Simulation summary

Formula & Space group & Theory & Result \\
\hline
Bi₄Sc₅Se & I4/mmm, tetragonal & r²SCAN & ρ_calc 7.32 g cm⁻³; formation energy ΔEcp relative to the most competing phases 43 meV per atom; E_coh per atom 4.18 eV per atom; density of states at the Fermi energy 0.29 per eV per atom \\
Ca4Bi2O & I4/mmm & r2SCAN+rVV10 & ρ_calc 5.40 g cm⁻³; formation energy ΔEcp relative to the most competing phases -65 meV per atom; E_coh per atom 4.16 eV per atom \\
PSe₄Th₅ & I4/mmm, tetragonal & r²SCAN & ρ_calc 9.61 g cm⁻³; formation energy ΔEcp relative to the most competing phases 19 meV per atom; E_coh per atom 6.06 eV per atom; density of states at the Fermi energy 0.65 per eV per atom \\
Th2Cu2Pb & P4/mbm & r²SCAN & ρ_calc 11.34 g cm⁻³; formation energy ΔEcp relative to the most competing phases 34 meV per atom; E_coh per atom 4.78 eV per atom; density of states at the Fermi energy 0.70 per eV per atom \\
CuIrMg₂O₆ & P2₁/c, monoclinic & r2SCAN+U & ρ_calc 6.41 g cm⁻³; formation energy ΔEcp relative to the most competing phases 47 meV per atom \\
La3SnSi & Cmmm & r2SCAN+rVV10 & ρ_calc 6.09 g cm⁻³; formation energy ΔEcp relative to the most competing phases 52 meV per atom; E_coh per atom 4.96 eV per atom; density of states at the Fermi energy 0.73 per eV per atom \\
RhTeY & F4̄3m, cubic & r²SCAN & ρ_calc 7.72 g cm⁻³; formation energy ΔEcp relative to the most competing phases -36 meV per atom; E_coh per atom 5.19 eV per atom \\
Mg₃Ru₂ & P4₁32, cubic & r²SCAN & ρ_calc 5.54 g cm⁻³; formation energy ΔEcp relative to the most competing phases -136 meV per atom; E_coh per atom 3.68 eV per atom; density of states at the Fermi energy 0.36 per eV per atom \\
BaMg₄Si₃ & P4/mmm, tetragonal & r²SCAN & ρ_calc 2.90 g cm⁻³; formation energy ΔEcp relative to the most competing phases -11 meV per atom; E_coh per atom 3.20 eV per atom; density of states at the Fermi energy 0.11 per eV per atom \\
NiTc & P4/mmm, tetragonal & r²SCAN & ρ_calc 10.54 g cm⁻³; formation energy ΔEcp relative to the most competing phases 126 meV per atom; E_coh per atom 5.40 eV per atom; density of states at the Fermi energy 0.92 per eV per atom \\
FMoNaO₃ & P2₁/m, monoclinic & r²SCAN & ρ_calc 3.83 g cm⁻³; formation energy ΔEcp relative to the most competing phases -5 meV per atom; E_coh per atom 5.07 eV per atom \\
As₂Sb₄Se₃ & P3̄m1, trigonal & optB86b-vdW & ρ_calc 6.03 g cm⁻³; formation energy ΔEcp relative to the most competing phases 5 meV per atom; density of states at the Fermi energy 0.09 per eV per atom \\